Task: estimate the r2SCAN+D3(BJ) result for an isolated sheet of Sn₃Ge₂S₂Se₈ (space group No. 8) (1L).
Answer: formation energy per atom -0.3 eV atom⁻¹

Task: estimate the HSE06 hybrid DFT result for substitutional Mg on the Ti site in titanium tungsten silicide TiWSi (space group No. 62) (1 in every 8 substituted).
Answer: near-Fermi-level density of states (DOS, window half-width ≈ 0.4 eV) 0.289 states/eV per atom